Within r2SCAN, CHfTi [P3m1] is found to have a bare intraband plasma frequency ħω_p of 3.61 eV, a lowest of the three principal unscreened plasma energies of 2.62 eV, a first (lowest) plasmon energy of 16.90 eV, a −Re(ε)/Im(ε) at a wavelength of 633 nm of 0.01, an opaque-surface solar absorptance α_sol of 52 % and a luminous transmittance of a 10 nm thick film of 44 %. AlCuGa [P4/nmm] was studied in r2SCAN, where its bare intraband plasma frequency ħω_p equals 8.02 eV, its lowest of the three principal unscreened plasma energies equals 7.68 eV, its first (lowest) plasmon energy equals 14.97 eV, its −Re(ε)/Im(ε) at a wavelength of 633 nm equals 0.02, its opaque-surface solar absorptance α_sol equals 27 % and its luminous transmittance of a 10 nm thick film equals 22 %.